[RPBE//r2SCAN+rVV10] sixfold-coordinated site on the α-AlF3 (01-12) surface, reaction Al(CH3COO)2* + F* + CH3COOH(g) → Al(CH3COO)3* + HF(g) at a top Al atom (originally bonded to 6 F), cell area 1.92 nm² (remark: not checked against measurements; a state may be metastable): reaction energy of the ligand's uptake = 1.07 eV